Simulation summary

Compound & System & Functional & Ru-C interatomic distance at the TS geometry (min. of 5 bonds broken in the reaction) [angstrom] & Longest of the 5 scissile Ru–C bond lengths in the TS geometry [angstrom] & Lower bound for the imaginary normal-mode frequency of the first-order saddle point [cm⁻¹] & Zero-point correction to the TS energy referenced to the separated reactants [eV] \\
\hline
bare Ta(110) & reaction Ru(EtCp)2 → Ru(EtCp)* + EtCp* (Ru(EtCp)2 = bis(ethylcyclopentadienyl)ruthenium), 1.23 nm² cell & r2SCAN+rVV10 & 2.76 & 5.19 & 60 & -0.23 \\